Calculated properties

AlClI2 adsorbed on Al-terminated θ-CuAl2(001) / rev-vdW-DF2 / minimum Al(ads)-Al(surf) bond distance 2.55 Å / shortest I–Al bond length between adsorbate and surface 2.79 Å / intramolecular Al–Cl bond length of the adsorbed species 2.13 Å / maximum Al-I bond length within the adsorbate 2.74 Å
Al(N(CH3)2)2(acac) adsorbed on Al-terminated RuAl(100), acac: acetylacetonate / rev-vdW-DF2 / minimum Al(ads)-Al(surf) bond distance 3.00 Å / shortest C–Al bond length between adsorbate and surface 2.17 Å / shortest O–Al bond length between adsorbate and surface 1.91 Å / shortest N–Al bond length between adsorbate and surface 2.08 Å / maximum C-C bond length within the adsorbate 1.52 Å / maximum Al-O bond length within the adsorbate 1.87 Å
atomic Al adsorbed on Al/Ni-terminated NiAl(110) precovered with 12.8 Al per nm², 0.94 nm² of surface per periodic cell / rev-vdW-DF2 / minimum Al(ads)-Al(surf) bond distance 2.66 Å
Al(N(CH3)2)(CH3)2 adsorbed on Al-terminated γ-TiAl(110) / rev-vdW-DF2 (remark: some starts fell apart, so it may be short-lived) / minimum Al(ads)-Al(surf) bond distance 2.61 Å / shortest Al–Ti bond length between adsorbate and surface 2.97 Å / shortest C–Al bond length between adsorbate and surface 2.29 Å / shortest N–Al bond length between adsorbate and surface 1.99 Å / maximum Al-C bond length within the adsorbate 2.14 Å / intramolecular Al–N bond length of the adsorbed species 2.01 Å
Al(Me-amd)(C2H5)2 adsorbed on Al/Sc-terminated Al3Sc(111), Me-amd: N,N'-dimethylacetamidinate / rev-vdW-DF2 / minimum Al(ads)-Al(surf) bond distance 2.77 Å / shortest Al–Sc bond length between adsorbate and surface 3.10 Å / shortest N–Al bond length between adsorbate and surface 2.00 Å / shortest N–Sc bond length between adsorbate and surface 2.40 Å / intramolecular Al–C bond length of the adsorbed species 2.02 Å / maximum C-C bond length within the adsorbate 1.53 Å
AlH2(CH3) on Al-terminated Al3Ta(110) / rev-vdW-DF2 / minimum Al(ads)-Al(surf) bond distance 2.64 Å / shortest Al–Ta bond length between adsorbate and surface 2.80 Å / shortest H–Al bond length between adsorbate and surface 1.74 Å / intramolecular Al–C bond length of the adsorbed species 1.97 Å / intramolecular C–H bond length of the adsorbed species 1.10 Å / intramolecular Al–H bond length of the adsorbed species 1.79 Å
AlMe3 adsorbed on bare Al(111), non-dissociative adsorption, θ = 0.91 nm⁻² / r²SCAN+rVV10 / shortest interfacial Al–Al bond (adsorbate–surface) 3.03 Å / largest adsorption-induced change in Al-C bond length 0.036 Å